Computed values

compound	case	functional	remark	¹⁷O quadrupolar coupling constant C_Q [MHz]
amorphous In-Ga-Zn oxide (In:Ga:Zn = 1:1:4)	O atom (bonded to 2 In and 2 Zn; 2.75 Å from the defect) at an O vacancy (charge +2; the missing O was bonded to 1 In and 3 Zn; nearest metals Zn at 2.0 Å, Zn at 2.3 Å, In at 2.4 Å, Zn at 2.6 Å and Zn at 3.3 Å)	LAK on r2SCAN geometries	such values missed their lab check; a learned potential made the glass; the sign means little, as η is near 1	2.38